According to PET-OMat-S (machine-learned potential), the Ta-Ni-Ga compound TaNiGa₂ (I4/mmm, no. 139) (remark: doubtful: it relaxed to a cell whose proportions differ from the given one's by over 8%) has a C11 of 141.4 GPa, a C12 of 170.8 GPa, a C13 of 118.8 GPa, a C33 of 147.6 GPa and a C44 of 9.88 GPa.